{"formula": "sinoite (Si2N2O)", "case": "vanadium on the Si site, charge -2, spin 3/2, about C1 symmetry, nucleus: Si with 1 O at 1.65 Å and 3 N at 1.65 to 1.76 Å, 2.99 Å from the atom with the most spin", "xc": "r2SCAN on HSE06 geometries", "remark": "the isotropic part lacks core polarization", "Si-29 contact hyperfine constant [MHz]": -9.20, "anisotropic part b of the silicon-29 hyperfine interaction (where A∥ = a + 2b) [MHz]": -0.29}
{"formula": "a-TiO2", "case": "one triplet O2 molecule, static geometry at the minimum-energy site of one simulation cell, centre 2 Å from the closest atom of the guest-free glass, closest contact O···O = 2.34 Å", "xc": "r2SCAN+rVV10", "remark": "a learned potential made the glass; the search can miss sites where the gas takes an electron or reacts", "highest harmonic vibrational wavenumber of the guest in the rigid glass [1/cm]": 1600, "2nd highest harmonic frequency of the guest (host atoms fixed) [1/cm]": 340, "3rd highest guest harmonic frequency in the frozen-host approximation [1/cm]": 250, "4th highest harmonic frequency of the guest (host atoms fixed) [1/cm]": 150, "5th highest harmonic frequency of the guest (host atoms fixed) [1/cm]": 100, "6th highest harmonic frequency of the guest (host atoms fixed) [1/cm]": 80}